DFT results

When the (100) surface of Cu2GaAsSe4 in I-42m (8.5 Å film) is calculated with r2SCAN, the mean distance to the nearest neighbour is 2.381 Å, the distance between the film's outermost nuclei is 8.305 Å and the shortest distance between two atoms is 2.307 Å.